{"compound": "Si", "system": "Sn-vacancy complex (Sn_Si–V_Si), charge 0, spin 1, about D3d symmetry, nucleus: Si with 3 Si at 2.35 to 2.40 Å and 1 Sn at 2.86 Å, with the most spin, mean of 6 alike", "method": "PBEsol on HSE06 geometries", "remark": "the ground state is unsure; the isotropic part lacks core polarization", "isotropic ²⁹Si hyperfine coupling a [MHz]": -58.2, "axial ²⁹Si hyperfine coupling b (A∥ = a + 2b) [MHz]": -8.08}